{"formula": "HfO2", "sg": "Pca21", "case": "C on O's site next to a vacancy of O, charge -2, at a 4-fold site of O, C1 symmetry", "xc": "RPBE at r²SCAN's lattice", "average distance between the defect C atom and 4 neighboring Hf atoms [angstrom]": 2.108}